First-principles data

Crystal & Space group & Theory & Result \\
\hline
hexagonal Zr3Ti3SiAs2 & P-62m & r2SCAN & nearest neighbours (Ti–Si) 2.53 Å; nearest neighbours (Ti–As) 2.70 Å; nearest neighbours (Zr–Si) 2.83 Å \\
tetragonal VRh5Zn4 & P4/mmm & r2SCAN & bulk modulus 204 GPa \\
monoclinic RhPd3Sn4 & Pm & r2SCAN & shear modulus 42.3 GPa; Young's modulus 114 GPa; Poisson ratio 0.34; density 9.72 g/cm³; hydrostatic bulk modulus 118 GPa; universal anisotropy index 2.7 \\
tetragonal MnPt4CuGa2 & P4/mmm & r2SCAN & plasma frequency 5.12 eV; rms Fermi velocity 6.96 ×10⁵ m/s; resistivity times mean free path 13.8 ×10⁻¹⁶ Ω m²; lowest plasma frequency 4.11 eV; highest plasma frequency 5.56 eV; resistivity times mean free path along best axis 12.0 ×10⁻¹⁶ Ω m² \\
NaUTiO5 & C2/c & r2SCAN+U & quadrupole coupling size (Ti) 15.1 MHz; highest NQR line (Ti) 3.10 MHz \\
monoclinic Sc4AsTe2S & P2/m & r2SCAN & absorption of a small sphere in water (400 to 700 nm) 16 μm²/μm³; absorption of a small sphere in water (700 to 1350 nm) 11 μm²/μm³ \\
orthorhombic Rh3GeBi2 & Cmc2_1 & r2SCAN & quadrupole coupling size (Bi) 466 MHz; highest NQR line (Bi) 75.0 MHz \\
tetragonal RuPt4 & I4/m & r2SCAN & nearest neighbours (Pt–Pt) 2.74 Å; nearest neighbours (Ru–Pt) 2.75 Å \\
Y2Rh5Ga2Bi & P4/mbm & r2SCAN & unscreened plasma energy of free electrons 3.21 eV; least unscreened plasma energy over polarisations 1.42 eV; lowest plasmon 13.72 eV; plasmonic quality −ε1/ε2 at 633 nm 0.02; sunlight absorbed by an opaque piece 44 %; daylight through a 10 nm film 26 % \\
tetragonal Sc4Ge2C & I4/mmm & r2SCAN & resistivity times mean free path along worst axis 136 ×10⁻¹⁶ Ω m² \\
VMoPt2 & P4/mmm & r2SCAN & interband ε2 (0.5 eV) 35; interband ε2 (0.75 eV) 50; interband ε2 (1 eV) 41; interband ε2 (1.25 eV) 40; interband ε2 (1.5 eV) 43; interband ε2 (2 eV) 40 \\
LaCo2GaC & Cmcm & r2SCAN & electrons per atom (filled shells, La 5d) 2.2; electrons per atom (filled shells, La 4f) 0.2; band centre from the Fermi level (filled shells, La 4f) -2.10 eV; electrons per atom (filled shells, Co 3d) 7.7; band centre from the Fermi level (filled shells, Co 3d) -2.20 eV; electrons per atom (filled shells, Ga 4s) 1.3 \\
orthorhombic Ca6Pt5Ag & Cmmm & r2SCAN & volume 21.4 Å³ per atom \\
Nb2PtSi2 & C2/m & r2SCAN & absorption of a small sphere in water (400 to 700 nm) 12 μm²/μm³; absorption of a small sphere in water (700 to 1350 nm) 4.3 μm²/μm³ \\
orthorhombic NiPtSi & Pnma & r2SCAN & permittivity at 633 nm (ε1) -8.8; permittivity at 633 nm (ε2) 15 \\
rhombohedral TlPt2S3 & R-3m & r2SCAN+rVV10 & electron mass (in the ab plane) 0.41 m_e; electron mass (along c) 0.74 m_e \\